DFT results

| crystal | case | method | remark | quadrupole coupling C_Q of ¹¹⁵In [MHz] |
|---|---|---|---|---|
| amorphous InGaZnO4 of low density (5.24 g/cm³) | In atom (bonded to 5 O at 2.08 to 2.19 Å), defect-free, quenched sample 6 | HSE06 on r²SCAN geometries | such values missed their lab check, which had only other elements; a learned potential made the glass; the sign means little, as η is near 1 | -247 |